beta-TaON [P21/c], (11-1) surface | DFT (r2SCAN) | E_vac − E_VBM: 6.54 eV
Sr2CuO2Cl [R-3m], (0001) surface plane | r2SCAN+rVV10 | E_vac − E_VBM: 5.59 eV
K2PdO2 [Immm], (100) surface plane | r2SCAN+rVV10 | E_vac − E_VBM: 1.35 eV
Ag2TaSbO6 [R-3], (10-14) surface | r2SCAN+rVV10 | E_vac − E_VBM: 5.95 eV